| Compound | Symmetry | Functional | Result |
|---|---|---|---|
| C14H12Br2O2 | P-1 | r2SCAN with spin–orbit coupling | valence spin splitting 0.00 meV; valence spin splitting coefficient α 0.00 eV Å; conduction spin splitting 0.00 meV; conduction spin splitting coefficient α 0.00 eV Å |
| C9H11N3O4 | P21 | r2SCAN with spin–orbit coupling | valence spin splitting 0.00 meV; conduction spin splitting 0.00 meV |
| SbBO4 | I41/amd | r2SCAN with spin–orbit coupling | valence spin splitting 0.00 meV; valence spin splitting coefficient α 0.00 eV Å; conduction spin splitting 0.00 meV; conduction spin splitting coefficient α 0.00 eV Å |
| Rb2PbO3 | Pnma | r2SCAN with spin–orbit coupling | valence spin splitting 0.00 meV; valence spin splitting coefficient α 0.00 eV Å; conduction spin splitting 0.00 meV; conduction spin splitting coefficient α 0.00 eV Å |
| Cs3Ca2I2Br5 | I4/mmm | r2SCAN with spin–orbit coupling | valence spin splitting 0.00 meV; valence spin splitting coefficient α 0.00 eV Å; conduction spin splitting 0.00 meV; conduction spin splitting coefficient α 0.00 eV Å |
| LiN3O4·2H2O | C2/c | r2SCAN with spin–orbit coupling | valence spin splitting 0.00 meV; valence spin splitting coefficient α 0.00 eV Å; conduction spin splitting 0.00 meV; conduction spin splitting coefficient α 0.00 eV Å |
| BaSiO3 | R-3m | r2SCAN with spin–orbit coupling | valence spin splitting 0.00 meV; valence spin splitting coefficient α 0.00 eV Å; conduction spin splitting 0.00 meV; conduction spin splitting coefficient α 0.00 eV Å |
| Ca2RuP4 | P21/c | r2SCAN with spin–orbit coupling | valence spin splitting 0.00 meV; valence spin splitting coefficient α 0.00 eV Å; conduction spin splitting 0.00 meV; conduction spin splitting coefficient α 0.00 eV Å |
| Cs2SrGeCl6 | Fm-3m | r2SCAN with spin–orbit coupling | valence spin splitting 0.00 meV; valence spin splitting coefficient α 0.00 eV Å; conduction spin splitting 0.00 meV; conduction spin splitting coefficient α 0.00 eV Å |
| C3H9Cl3GaOP | Cc | r2SCAN with spin–orbit coupling | valence spin splitting 0.00 meV; conduction spin splitting 0.00 meV |
| Ag2Nb4O11 | R3c | r2SCAN with spin–orbit coupling | valence spin splitting 0.00 meV; conduction spin splitting 24 meV |
| RbNa6SbO6 | R-3m | r2SCAN with spin–orbit coupling | valence spin splitting 0.00 meV; valence spin splitting coefficient α 0.00 eV Å; conduction spin splitting 0.00 meV; conduction spin splitting coefficient α 0.00 eV Å |
| AgBiGe2O6 | C2/c | r2SCAN with spin–orbit coupling | valence spin splitting 0.00 meV; valence spin splitting coefficient α 0.00 eV Å; conduction spin splitting 0.00 meV; conduction spin splitting coefficient α 0.00 eV Å |
| KBS3 | P21/c | r2SCAN with spin–orbit coupling | valence spin splitting 0.00 meV; valence spin splitting coefficient α 0.00 eV Å; conduction spin splitting 0.00 meV; conduction spin splitting coefficient α 0.00 eV Å |
| Cs3CdCl5 | I4/mcm | r2SCAN with spin–orbit coupling | valence spin splitting 0.00 meV; valence spin splitting coefficient α 0.00 eV Å; conduction spin splitting 0.00 meV; conduction spin splitting coefficient α 0.00 eV Å |
| ordered RaTe0.25Se0.75 | Pmmm | r2SCAN with spin–orbit coupling | valence spin splitting 0.00 meV; valence spin splitting coefficient α 0.00 eV Å; conduction spin splitting 0.00 meV; conduction spin splitting coefficient α 0.00 eV Å |
| Ca2ScInO5 | Cmc21 | r2SCAN with spin–orbit coupling | valence spin splitting 1 meV; conduction spin splitting 0.00 meV |
| SrNbVO6 | P3 | r2SCAN with spin–orbit coupling | valence spin splitting 0.00 meV; conduction spin splitting 0.00 meV |
| BaCu3GaS4 | P3221 | r2SCAN with spin–orbit coupling | valence spin splitting 0.00 meV; valence spin splitting coefficient α 0.07 eV Å; conduction spin splitting 0.00 meV |
| LiHfNiGa | F-43m | r2SCAN with spin–orbit coupling | valence spin splitting 89 meV; conduction spin splitting 0.00 meV |
| AgGaGeS4 | P1 | r2SCAN with spin–orbit coupling | valence spin splitting 5 meV; conduction spin splitting 0.00 meV |
| Ba4PdBi2Sb2 | C2/m | r2SCAN with spin–orbit coupling | valence spin splitting 0.00 meV; valence spin splitting coefficient α 0.00 eV Å; conduction spin splitting 0.00 meV; conduction spin splitting coefficient α 0.00 eV Å |
| C20H10O4 | P-1 | r2SCAN with spin–orbit coupling | valence spin splitting 0.00 meV; valence spin splitting coefficient α 0.00 eV Å; conduction spin splitting 0.00 meV; conduction spin splitting coefficient α 0.00 eV Å |
| Cs4Ru2OCl10 | Pbca | r2SCAN with spin–orbit coupling | valence spin splitting 0.00 meV; valence spin splitting coefficient α 0.00 eV Å; conduction spin splitting 0.00 meV; conduction spin splitting coefficient α 0.00 eV Å |